{"compound": "Cd6Ti6O17(TeO3)", "space_group": "P1", "method": "DFT (r2SCAN)", "volume [Å³ per atom]": 12.0}